Calculated properties

At the ωB97M-V/SMD//B3LYP-D4 level, the first transition state in the aqueous cleavage of the B-O bond of B(OH)2-OSi(OH)3 (a cluster model of borosilicate glass) by H3PO4 with H3O⁺ (3 further explicit waters, etchant at 1 mol/L, its parts already together, associative path; at this point: B-O forms) shows a B-O Wiberg bond order (bond to the leaving group) of 0.84, an intrinsic atomic orbital charge on the central B of 0.90 e, an intrinsic atomic orbital charge on the leaving O of -0.89 e and a B-O Wiberg bond order (forming bond) of 0.40. At the transition-state theory on optB88-vdW//r2SCAN+rVV10 level, the reaction O-H* + MoCp2H2 → O-MoH2(C5H5)* + CpH (MoCp2H2 = bis(cyclopentadienyl)dihydridomolybdenum) on β-Si3N4(0001) surface terminated with 6.0 OH nm⁻² and 6.0 NH nm⁻² (cell footprint 1.50 nm², gas pressure set to 10 Pa) (remark: r2SCAN+rVV10 missed its lab check on sticking probabilities; the slab has a lower form) shows a log10 of the net rate per site in s⁻¹, ignoring competing reactions (150 °C) of -8.0, a log10 of the net rate per site in s⁻¹, ignoring competing reactions (250 °C) of -6.7, a log10 of the net rate per site in s⁻¹, ignoring competing reactions (350 °C) of -5.8 and a log10 of the net rate per site in s⁻¹, ignoring competing reactions (450 °C) of -5.1. According to harmonic transition-state theory on optB88-vdW//rev-vdW-DF2, the reaction MeCpH* → (MeCp)* + H* on Sc/Si-terminated ScSi(010) (axes c < a < b) (MeCpH: 1-methylcyclopentadiene) (remark: the same calculation in rev-vdW-DF2 missed its lab check on barriers) has a log10 of the forward rate constant in s⁻¹ (200 °C) of 11.2, a log10 of the forward rate constant in s⁻¹ (300 °C) of 11.5, a log10 of the forward rate constant in s⁻¹ (400 °C) of 11.8, a log10 of the backward rate constant in s⁻¹ (300 °C, per site at unit coverages) of 1.0 and a log10 of the reaction probability per collision from the gas (300 °C) of 0.0. At the r2SCAN meta-GGA level, tetragonal P42/nmc HfO2 co-doped with Ta on 3.12% of cation sites and N on 1.56% of anion sites (stress-free, Hf31TaO63N SQS supercell, one configuration) (remark: the same calculation in r2SCAN+rVV10 missed its lab check; the tetragonal cell is distorted, and is tetragonal only on average) shows an energy relative to the polar Pca21 phase of 74.1 meV per formula unit. At the harmonic transition-state theory on RPBE//rev-vdW-DF2 level, *Ir(CH2CHCH2)(CO)3 + *O → *Ir(CH2CCH2)(CO)3 + *OH on Ir(211) (remark: the barrier may be far too high, as the path may not begin at the reactant's lowest pose; probably too high; only an estimate, as no saddle converged) shows a log10 of the forward rate constant in s⁻¹ (200 °C, per site at unit coverages) of 4.1, a log10 of the forward rate constant in s⁻¹ (300 °C, per site at unit coverages) of 5.9, a log10 of the forward rate constant in s⁻¹ (400 °C, per site at unit coverages) of 7.1 and a log10 of the backward rate constant in s⁻¹ (300 °C, per site at unit coverages) of -2.1. According to r2SCAN+rVV10//rev-vdW-DF2, the reaction 4 IrAl(s) + [Al(N(CH3)2)3]2(g) → 6 AlN(s) + 4 Ir(s) + 3 C(s) + 9 CH4(g) (remark: this method missed its lab check, putting depositions too far uphill) has an electronic reaction energy of -11.86 eV, a reaction free energy with each gas at 1 bar (200 °C) of -17.29 eV, a reaction free energy with each gas at 1 bar (300 °C) of -18.24 eV and a reaction free energy with each gas at 1 bar (400 °C) of -19.18 eV. According to DFT-LDA, a 5-layer stack of GaS in AbbA BccB CaaC AbbA BccB stacking (stacking listed bottom to top, anions in uppercase) (remark: not checked against measurements) has a spacing between the facing atomic planes of layers 1 and 2 (from the bottom) of 3.023 Å, a spacing between the facing atomic planes of layers 2 and 3 (from the bottom) of 3.017 Å, a spacing between the facing atomic planes of layers 3 and 4 (from the bottom) of 3.017 Å and a spacing between the facing atomic planes of layers 4 and 5 (from the bottom) of 3.023 Å. According to LAK on r2SCAN geometries, an In atom (neighbours O at 2.13, 2.22, 2.22 and 2.25 Å; H at 1.95 Å; nearest metal Zn at 3.15 Å; 1.95 Å from the defect) at an O vacancy holding one H (charge 0; as H on metal; the missing O was bonded to 2 In and 2 Zn; nearest metals In at 1.9 Å, In at 2.2 Å, Zn at 2.3 Å, Zn at 2.5 Å and In at 3.5 Å) in amorphous In-Ga-Zn oxide (In:Ga:Zn = 1:1:4) (remark: a learned potential made the glass; it may ionize in a larger cell; this form is never the stable one in HSE06) has a net s spin on the atom (in its PAW sphere) of 0.033 electrons, a net p spin on the atom (in its PAW sphere) of 0.048 electrons and a net d spin on the atom (in its PAW sphere) of 0.008 electrons. At the r2SCAN+rVV10 on rev-vdW-DF2 geometries level, an ordered monolayer of the carboxylic acid C13H26O2 (R-COOH → RCOO* + ½ H2, R = dodecyl) on bare TiN(100) (3.74 molecules per nm², 1 per cell) (remark: this kind of calculation missed its lab check; such changes were mostly too negative) shows a change in work function on coating of 0.26 eV. According to ωB97M-V/C-PCM//B3LYP-D4, H3PO4-assisted hydrolysis of the Si–N bond in the SiCN cluster model Si(CH3)(NH2)2-NHSiH3 in aqueous solution (associative attack at 1 molar etchant, with 3 more water molecules included explicitly) (remark: this method missed its lab check; the change with temperature is unreliable; probably overstates the barrier, as another protonated group would leave first; ωB97M-V's Si-N barriers are far below those from measured etch rates) has a log10 of the Eyring rate per bond in s⁻¹ (80 °C, 1 mol/L of etchant) of 5.6 and a log10 of the Eyring rate per bond in s⁻¹ (160 °C, 1 mol/L of etchant) of 5.0. According to PBEsol at r2SCAN's lattice, C on O's site next to interstitial H in α-Al2O3 (R-3c) (charge +1, C1 symmetry, local vibrational mode: the 2nd highest of 3, a bend or wag of H across its bond to C) has a harmonic wavenumber of 1246 cm-1. At the HSE06 hybrid DFT level, interstitial H near the HfO2/Si(001) interface (6.9 Å into the amorphous HfO2 from interface 2, the lower (001) face of Si against HfO2, bonded to 1 O at charge +1, bonded to 2 Hf at charge -1) (remark: one site in one model; shallow levels aren't counted) shows a stable charge across the gap of Si of 1 e.